Simulation summary

Q: What does r²SCAN+rVV10 give for CdZn4Se5 (R3m) (elements: metals)?
A: The energy of the cheapest swap of two unlike atoms is -0.19 eV.

Task: estimate the r2SCAN result for the (21-31) facet of Mn6Si2B (P-62m).
Answer: surface energy 2.06 J/m²